First-principles data

Q: What does TASK on r2SCAN geometries give for substitutionally Sb-doped Zn₂SnO₄ (P₄₁₂₂) (25% of Sn sites, 3.1×10²¹ cm⁻³) (neutral dopants in a periodic supercell, undoped r2SCAN lattice parameters, without SOC) (remark: the same calculation in HSE06 missed its lab check)?
A: The calculated Eg(charged) − Eg(neutral) for the undoped host with as many extra electrons in jellium is -0.104 eV, the optical band gap widening (undoped host, same electron concentration, jellium background) is 1.738 eV, the conductivity effective mass of the undoped host with an equal electron concentration in jellium is 0.605 m₀ and the Drude plasma frequency of the pristine host with the same electron concentration and a uniform compensating background is 2.65 eV.

Q: What does r2SCAN molecular dynamics give for the recoil ejection of ZnCl from the surface of initially bare wurtzite ZnO(10-10), then modified (O replaced by 2 Cl: 4.5 per nm²) (kick along the outward normal to the group ZnCl as a whole with ligands that it shared with its neighbours, which has 1 Zn-O, 2 Zn-Cl and 1 Cl-Zn bonds to the surface and whose Zn lies 1.23 Å below the highest atom, 1.34 nm² cell at 0 K, one trajectory after a recoil of 9.182 eV) (remark: may be off, as the trajectory didn't conserve energy well)?
A: The polar emission angle of Zn₂Cl₄ on clearing the surface is 45 degrees, the surface-parallel component of the Zn₂Cl₄ translational energy at escape is 0.44 eV, the rotational and vibrational kinetic energy of Zn₂Cl₄ on leaving the surface is 3.09 eV, the lattice kinetic energy as the departing Zn₂Cl₄ clears the slab is 1.29 eV and the max. displacement in the slab as the Zn₂Cl₄ group gets clear is 1.50 Å.

Task: estimate the PBEsol ΔSCF on r2SCAN+rVV10 geometries result for an N atom (in a molecule with no bond to the surface; bonded to 2 C and Hf; accepting an H bond from N; one of 4 alike) of intact adsorbed Hf(NMe2)4 on (0001) surface of β-Si₃N₄ with NH₂ and NH coverages of 6.0 and 6.0 nm⁻² (areal coverage of 0.67 per square nanometer) (remark: not checked against measurements).
Answer: shift of the nitrogen 1s binding energy from that of nitrogen bonded to 2 C and one Hf in tetrakis(dimethylamino)hafnium vapour -0.72 eV

Q: What does rev-vdW-DF2 give for the reaction Co(acac)3* → Co(CH3C(O)CHC(CH2)O)(acac)2* + H* on Co/Si-terminated CoSi(100) precovered with 14.1 Si per nm² (1.56 nm² cell, acac: acetylacetonate) (remark: this method missed its lab check on clean surfaces' barriers; the surface itself rearranges)?
A: The activation energy from the adsorbed reactant is 1.08 eV, the ETS relative to the gas-phase reactant is 0.26 eV and the change in transition-state energy from the clean surface, with both energies relative to the gas is 1.70 eV.

Task: estimate the r²SCAN result for La(Si) in orthorhombic nickel silicide (NiSi) (space group No. 62) (Δμi ≤ 0 and vacancy E_f ≥ 0 as the only bounds on the rich limits, no limits from other compounds) (remark: not checked against measurements; may not be converged with the cell's size).
Answer: dissolution energy of La from bulk La (Ni-rich) 1.71 eV and dissolution energy of La from bulk La (Si-rich) 2.66 eV

Q: What does HSE give for the C(B)–N(B) center in h-BN (at the measured lattice, charge 0, spin 1/2, about C1 symmetry, nucleus: N with 1 C at 1.28 Å and 1 B at 1.44 Å, 2.21 Å from the atom with the most spin)?
A: The principal component of A(¹⁴N) with the smallest absolute value is 29.8 MHz, the ¹⁴N principal hyperfine coupling constant (middle by magnitude) is 30.8 MHz, the largest-magnitude principal component of the nitrogen-14 hyperfine interaction is 41.3 MHz and the core contribution to A_iso(¹⁴N) is -2.17 MHz.

Task: estimate the optB86b-vdW on r2SCAN geometries result for Ag(Ni) in trigonal Ni₂Al₃ intermetallic (space group No. 164) (Δμi ≤ 0 and vacancy E_f ≥ 0 as the only bounds on the rich limits, no limits from other compounds) (remark: not checked against measurements).
Answer: dissolution energy of Ag from bulk Ag (Ni-rich) 1.67 eV and dissolution energy of Ag from bulk Ag (Al-rich) 0.13 eV

Q: What does r2SCAN+rVV10 give for planar-constrained hexagonal h-GaN with 12.5% of the cations replaced by Be and 12.5% by Ge (σ = 0, single SQS configuration, Ga₃₆Be₆Ge₆N₄₈)?
A: The volume/cation is 21.50 Å^3 and the c/a lattice parameter ratio is 1.477.

Task: estimate the PBEsol on rescaled r2SCAN geometries result for interstitial P in RhSi (space group Pnma) (P takes a site of Si and pushes that atom out, under 1 bar each of PH3 and H2, if no compound forms) (remark: not checked against measurements; the lowest interstitial has a host atom off its site, which may take a high barrier to reach; in the undisturbed crystal it would dissolve less, bind to vacancies more strongly and perhaps move faster).
Answer: log₁₀ solubility of P (P/host atomic ratio) at 100 °C -33.5, log₁₀ solubility of P (P/host atomic ratio) at 400 °C -18.1 and log₁₀ solubility of P (P/host atomic ratio) at 800 °C -10.9

Task: estimate the r2SCAN molecular dynamics result for the recoil ejection of HfBr2 from the surface of amorphous HfO2 with 6.7 OH per nm², then modified (OH replaced by Br: 6.7 per nm²) (kick along the outward normal to the group HfBr2 as a whole, which has 2 Hf-O and 1 Hf-Br bonds to the surface and whose Hf lies 2.07 Å below the highest atom, 1.19 nm² cell at 0 K, one trajectory after a recoil of 11.31 eV, the departing fragment being the kicked atoms with any ligands that hung on them, less any that have broken away) (remark: may be off, as the trajectory didn't conserve energy well; a learned potential made the glass).
Answer: F_max, restoring force on the departing fragment 5.24 eV/Å and rise of the departing fragment at the greatest force 1.76 Å

Task: estimate the rev-vdW-DF2 result for the reaction Ni(CH2CHCH2)(Cp)* → Ni(Cp)* + CH2CHCH2* on Si-terminated NiSi2(111) precovered with 7.8 Cl per nm² (simulation cell of 1.15 nm² in the surface plane) (remark: this method missed its lab check on clean surfaces' barriers; the surface itself rearranges; the layer rearranges into a higher form than its reference, and a lower one may exist; it binds differently on the clean surface).
Answer: change in transition-state energy from the clean surface, with both energies relative to the gas 2.56 eV

Task: estimate the r²SCAN result for K(Zr) in hafnium zirconium oxide (HfZrO₄) (space group No. 4) (ordered alloy).
Answer: Bader charge of the K atom in charge state +1 0.82 e and Bader charge of the K atom in charge state -3 0.79 e

Q: What does DD-PBE0 on HSE06 geometries give for the Cl(C)–Ga(Si) center in 4H-SiC (4H polytype, charge -1, spin 1/2, on the hexagonal site of C and the hexagonal site of Si, about C1 symmetry, nucleus: C with 4 Si at 1.84 to 1.89 Å, 1.84 Å from the atom with the most spin)?
A: The ¹³C Fermi contact term a is 20.8 MHz, the axial component b of the carbon-13 hyperfine tensor (A∥ = a + 2b) is 2.88 MHz and the atomic spin population (Voronoi partitioning) is 0.034 electrons.

Task: estimate the r2SCAN+rVV10 result for a 0°-aligned CdBr₂ van der Waals bilayer with no lateral offset (AbC AbC) (stacking listed bottom to top, anions in uppercase).
Answer: vertical separation between the closest atomic planes of neighboring layers 3.180 Å, frequency of the shearing vibration between rigid layers 13.2 cm-1 and rigid-layer breathing mode frequency 25.9 cm-1

Q: What does HSE give for bismuth replacing aluminum in zinc-blende AlSb?
A: The zero-phonon line for electron capture in charge state +1 is 1.08 eV.

Q: What does rev-vdW-DF2//r2SCAN+rVV10 give for the etch step O2(g) → O (on 1 Mo and 1 S) + O (on 3 Mo) (O2 breaking its O-O bond) on ML MoS₂ with 1/16 of its upper-layer S sites vacant (periodic slab with a lateral area of 1.40 nm²) (remark: not checked against measurements; a lower path may exist; a spin crossing wasn't calculated)?
A: The ΔE‡ relative to the adsorbed reactants is 0.88 eV, the transition-state energy relative to the separated reactants is -1.42 eV and the Ea,rev is 2.48 eV.

Q: What does harmonic transition-state theory on optB88-vdW//rev-vdW-DF2 give for the reaction SiH3CH3* → CH3* + SiH3* on Si-terminated tetragonal MoSi2(112) precovered with 3.6 (Cp) per nm² (simulation cell of 1.65 nm² in the surface plane) (remark: the same calculation in rev-vdW-DF2 missed its lab check on clean surfaces' barriers; the layer rearranges into a higher form than its reference, and a lower one may exist; the barrier may be too high, as the path starts above the reactants' lowest state; the search may have missed a lower arrangement of the layer)?
A: The log10(k_rev/s⁻¹) at 300 °C, per site at unit coverages is -8.8.

Task: estimate the r2SCAN+rVV10 result for wurtzite-type Al₀.₆₇Sc₀.₃₃N doped with hafnium on 8.33% of the cation sites and carbon on 8.33% of the anion sites (σ = 0, single SQS configuration, Al₂₈Sc₁₆Hf₄C₄N₄₄).
Answer: piezoelectrically stiffened longitudinal sound velocity along the c axis 7.69 km/s

Task: estimate the r²SCAN result for an O atom (bonded to 3 Ga; 3.01 Å from the defect) at an O vacancy (charge 0; the missing O was bonded to 3 Ga; nearest metals Ga at 1.7 Å, Ga at 2.2 Å, Ga at 2.2 Å, Ga at 3.4 Å and Ga at 3.5 Å) in amorphous indium-gallium oxide (1:5 In:Ga) (remark: such values missed their lab check; a learned potential made the glass; includes a lasting rearrangement of the glass).
Answer: ¹⁷O quadrupolar coupling constant C_Q 4.65 MHz and η (EFG) 0.40

Task: estimate the GGA-PBEsol result for a single Co adatom on Pt(111) with a quarter monolayer of I (remark: the adatom is metastable, as it's lower once it enters or rearranges the surface; the added element's arrangement is assumed).
Answer: minimum adatom–Pt distance in the ground-state adsorption geometry 2.39 Å, Δz from the clean surface's topmost atom, at the most stable binding site -0.29 Å, Bader charge at the preferred adsorption site 0.52 e and adatom local spin magnetic moment, magnitude, by Hirshfeld analysis at the energetically most favorable site 1.92 μB

Q: What does HSE give for Bi on Si's site next to a vacancy of Si in diamond cubic Si (space group Fd-3m) (charge +1, spin 1, about Cs symmetry, nucleus: Si with 3 Si at 2.34 to 2.35 Å, with the most spin, mean of 2 alike) (remark: the ground state is unsure)?
A: The atomic spin population (Voronoi partitioning) is 0.458 electrons, the s-orbital spin population in the atom's PAW sphere is 0.030 electrons and the p contribution to the site's PAW-sphere spin magnetisation is 0.153 electrons.

Q: What does r2SCAN+rVV10 give for one H2O molecule in hydrogenated a-SiCN containing 21 atom % H (Si₄₆N₃₂C₂₆H₂₈ supercell) (at one cell's bottleneck, in a ring of 10 Si, 6 C and 4 N atoms, centred 1.71 Å from the nearest atom of the undisturbed glass, closest contact H to H 1.60 Å, at the transition state) (remark: the glass is a bond-switching model; for the intact gas, which may also react with the glass)?
A: The harmonic vibrational frequency of the guest's 7th highest mode with the glass atoms frozen is 320 cm-1 and the harmonic vibrational frequency of the guest's 8th highest mode with the glass atoms frozen is 160 cm-1.

Q: What does HSE give for a P-site vacancy close to the HfO₂/InP(001) interface (In-terminated substrate) (4.9 Å into the InP from interface 2, the lower cation-terminated (001) face of InP against HfO2, at a site bonded to 4 In) (remark: one site in one model; this method missed its lab check)?
A: The ε(+1/-1) − E_VBM, InP is 0.89 eV, the E_CBM(InP) − ε(+1/-1) is 0.43 eV, the (+1/-1) charge transition level above the VBM of amorphous HfO₂ is 2.41 eV and the trap level (+1/-1) below EC of a-HfO₂ is 3.14 eV.

Q: What does RPBE-D3(0) on r2SCAN+rVV10 geometries give for one Cl atom on free-standing monolayer h-BN with a single N vacancy (the relaxed defect's two sides differ, and one is called the upper) (remark: barely checked against measurements)?
A: The BE at the most stable site (vs. gas-phase atom, positive if bound) is 4.44 eV, the E(adsorbed) − E(sheet) − ½E(Cl₂), deepest site is -3.14 eV and the lowest-energy-site energy relative to adsorption on the pristine layer is -3.82 eV.